Calculated properties

cubic Rh3Ga2Ge5 in I-43m
functional: r2SCAN
magnetic moment: 0.0 μB/atom

tetragonal LaAl2 in I4_1/amd
functional: r2SCAN
magnetic moment: 0.0 μB/atom

tetragonal Ba2Ca2Bi2O in I4/mmm
functional: r2SCAN+rVV10
magnetic moment: 0.0 μB/atom

Ce2Os2I in P-6m2
functional: r2SCAN
remark: the magnetic order is undecided
magnetic moment: 0.6 μB/atom

trigonal Mg2ZnI6 in P-31m
functional: r2SCAN+rVV10
magnetic moment: 0.0 μB/atom

rhombohedral KLiSb2O6 in R3
functional: HSE06+D3
magnetic moment: 0.0 μB/atom

SrIF in P4/nmm
functional: r2SCAN
magnetic moment: 0.0 μB/atom

hexagonal ScAuSi in P-6m2
functional: r2SCAN
magnetic moment: 0.0 μB/atom

cubic Sr2CuFeO6 in Fm-3m
functional: r2SCAN+U
magnetic moment: 0.0 μB/atom

orthorhombic SrTbAl4 in Pmma
functional: r2SCAN
remark: 4f moments left out
magnetic moment: 0.0 μB/atom

orthorhombic Na16W5Mo3O32 in P222
functional: r2SCAN
magnetic moment: 0.0 μB/atom

orthorhombic LaInS3 in Pnma
functional: r2SCAN
magnetic moment: 0.0 μB/atom

monoclinic CrBrCl2 in C2/m
functional: r2SCAN+rVV10
remark: the magnetic order is undecided
magnetic moment: 0.8 μB/atom

tetragonal LaCu2P2 in I4/mmm
functional: PBEsol
magnetic moment: 0.0 μB/atom

triclinic Ac8(AsO3)7(AsO4) in P1
functional: r2SCAN
magnetic moment: 0.0 μB/atom

NaLiMgS2 in P3m1
functional: HSE06
magnetic moment: 0.0 μB/atom